DFT results

TaMgN₂ (I4₁/amd), N-site O, 1 in 16 by r²SCAN -> substitution energy -2.2 eV
VPt8 (I4/mmm), Ti substituting for Pt (next to 10 Pt and 2 V), 1 in 24 by GGA-PBEsol -> substitution energy -2.7 eV
PbCsCl₂Br (Cmmm), Pb-site Au, 1 in 6 by DFT-LDA (remark: doubtful) -> substitution energy 3.1 eV
AgPd2AuO4 (P2/m), N substituting for O (3-fold site), 1 in 12 by SevenNet-0 (machine-learned potential) -> substitution energy 2.7 eV
half-Heusler PtTiGe, Ge-site Mo, 1 in 8 by r2SCAN+rVV10 -> substitution energy 4.4 eV
Al₄NiPtIr₂ (P4mm), Ir-site Zn (8-fold site), 1 in 8 by r²SCAN -> substitution energy 2.3 eV
Y₅As₃ (P3̄1m), As-site Pb, 1 in 18 by AM05 (remark: doubtful: it includes the strain energy of another functional's geometry) -> substitution energy 1.9 eV
ZrHfC (P3m1), C-site N, 1 in 9 by GGA-PBEsol -> substitution energy -2.0 eV
Cd₃PbSe₃Te (Pmm2), Te-site I, 1 in 4 by r²SCAN -> substitution energy 0.9 eV
Pt5S8Se2 (P-3m1), As substituting for Se, 1 in 6 by rev-vdW-DF2 (remark: doubtful: it includes the strain energy of another functional's geometry) -> substitution energy 0.5 eV
Pb8S3Se4Te (P4/mmm), Br substituting for Se (site 2 of 2), 1 in 8 by MS1 (remark: doubtful: it includes the strain energy of another functional's geometry) -> substitution energy 0.4 eV
In₄Co₂La₃ (P3), In-site Hg (next to 3 In and 6 La), 1 in 12 by SevenNet-0 (machine-learned potential) (remark: doubtful: it relaxed to a cell whose proportions differ from the given one's by over 8%) -> substitution energy -0.1 eV
Ag (Fm3̄m), substitutional Al, 1 in 27 by PET-OMat-S (machine-learned potential) -> substitution energy -0.4 eV
D024 Pt₃Ti, Ti-site Sn (site 2 of 2), 1 in 8 by HSE -> substitution energy 2.0 eV
Cd₄SiSe₆ (Cc), Si-site Sb, 1 in 4 by r2SCAN+D4 (remark: doubtful: it includes the strain energy of another functional's geometry) -> substitution energy 2.2 eV
AlIn₆PAs₆ (Imm2), As-site S (site 3 of 3), 1 in 12 by r2SCAN+D4 -> substitution energy 0.0 eV